Simulation summary

Sc2O2Se (space group I4/mmm) by r2SCAN → computed least direct gap 2.50 eV
Ba3LaSe4 (space group Cmmm) by r2SCAN+rVV10 → shear modulus 27.2 GPa, Young's modulus 68.6 GPa, Poisson ratio 0.26, density 5.37 g/cm³, hydrostatic bulk modulus 48.3 GPa, universal anisotropy index 1.5
orthorhombic La2 P1 Si1 (space group Cmcm) by r2SCAN+rVV10 → colour CIELAB (L*) 67, colour CIELAB (a*) 1, colour CIELAB (b*) 1, colour CIELAB (C*) 2
tetragonal Ni1 Rh1 Sb2 Sr1 (space group P4/nmm) by r2SCAN → formation energy -0.7 eV/atom
tetragonal Ga1 N5 O14 (space group I-4) by r2SCAN+rVV10 → hole mass (in the ab plane) 19 m_e, hole mass (along c) 20 m_e
tetragonal Nb7 Ru1 (space group I4/mmm) by r2SCAN → permittivity at 633 nm (ε1) -6.0, permittivity at 633 nm (ε2) 29
orthorhombic ordered PbZr0.2Ti0.8O3 (space group Cmm2) by r2SCAN → bulk modulus 84 GPa
orthorhombic Bi1 Mg30 Ni1 O32 (space group Pmmm) by r2SCAN+U → energy above hull 81 meV/atom, density 4.06 g/cm³, formation energy with spin-orbit coupling -2.843 eV/atom
hexagonal In2 La1 Rh3 (space group P6/mmm) by r2SCAN → electrons per atom (filled shells, La 5d) 2.0, band centre from the Fermi level (filled shells, La 5d) -2.82 eV, electrons per atom (filled shells, La 4f) 0.3, band centre from the Fermi level (filled shells, La 4f) -1.84 eV, electrons per atom (filled shells, Rh 4d) 8.4, band centre from the Fermi level (filled shells, Rh 4d) -2.23 eV
cubic Ag3 Pd1 (space group Pm-3m) by r2SCAN → electrons per atom (filled shells, Pd 4d) 9.6, band centre from the Fermi level (filled shells, Pd 4d) -1.99 eV, electrons per atom (filled shells, Ag 4d) 9.9, band centre from the Fermi level (filled shells, Ag 4d) -4.47 eV
Na4Dy3ScTe8 (space group R-3m) by r2SCAN+rVV10 shifted to the HSE06 gap → refractive index at long wavelengths 2.67, electronic permittivity 7.12, refractive index at 589 nm 3.09, birefringence at long wavelengths 0.203, birefringence at 589 nm 0.422, onset of direct absorption at 1 per μm 2.36 eV
rhombohedral Ac1 Fe1 O6 Pb2 (space group R3) by HSE06 → sizes of the largest moments within atomic spheres (Fe) 4.06 μB, sizes of the largest moments within atomic spheres (O) 0.11 μB